[DFT (LDA)] Mg2ScTi3C2Sn2 (space group Fmmm) (remark: doubtful: it includes the strain energy of another functional's geometry): enthalpy of mixing ΔH_mix from the P4/mmm end members MgSc2CSn and MgTi2CSn = 14.25 meV per atom